Calculations on a defect pair of La replacing Hf and Zr replacing Hf (La_{Hf}–Zr_{Hf}) in o-HfO2 in No. 29 (charge 0, spin 1/2, about C1 symmetry, nucleus: Hf with 7 O at 2.03 to 2.26 Å, 4.01 Å from the atom with the most spin) with DD-PBE0 on HSE06 geometries (remark: a lower, rearranged state exists; the electron may be partly the host's own; the isotropic part lacks core polarization) yield an isotropic ¹⁷⁷Hf hyperfine coupling a of 13.1 MHz and an axial ¹⁷⁷Hf hyperfine coupling b (A∥ = a + 2b) of 5.09 MHz.